ordered Mg0.75Zn0.25Se0.25S0.75 in Cm
functional: GGA-PBE
formation energy referenced to the Cm phases of Mg3ZnSe4 and Mg3ZnS4: -6.978 meV atom⁻¹

ordered Mg0.75Zn0.25Se0.75S0.25 in Cm
functional: GGA-PBE
formation energy referenced to the Cm phases of Mg3ZnSe4 and Mg3ZnS4: 7.522 meV atom⁻¹